Calculations on AsSe₂ (space group C2/m, #12) with r²SCAN yield a computed electronic band gap of 0.54 eV.

With r²SCAN, we obtain for Mn2Fe3Ni3 (space group R-3m) a computed electronic band gap of 0.00 eV.